According to r²SCAN+rVV10, adsorbed C2H6 on a hydroxylated monoclinic HfO2(-111) slab with 2.3 terminal OH, 2.3 bridging OH and 2.3 H2O per square nanometre (associative (non-dissociative) adsorption at 0.76 nm⁻²) has a shortest adsorbate–surface H–Hf distance of 2.62 Å, a largest C-H bond length change, adsorbed minus free molecule of 0.008 Å and a largest C-C bond length change, adsorbed minus free molecule of -0.001 Å.